First-principles data

Σ = 19 (331)[1-10] symmetrical tilt GB in fcc Ag / r2SCAN (remark: not checked against measurements) / W_sep: 1.61 J/m2
(411) twin boundary in θ-CuAl2 / r2SCAN (remark: not checked against measurements) / W_sep: 2.27 J/m2